Computed values

| Crystal | Theory | Remark | Adsorption energy (negative if bound) [eV] | Formation energy (against CH4(g) and H2(g)) [eV] |
|---|---|---|---|---|
| adsorbed cyclo[CH₂CH₂CH₂CHCH] species on (011)-oriented, silicon-terminated RhSi (isostructural with MnP, axes chosen so that b < a < c) | RPBE//rev-vdW-DF2 | the same calculation in rev-vdW-DF2 missed its lab check | -0.11 | 5.26 |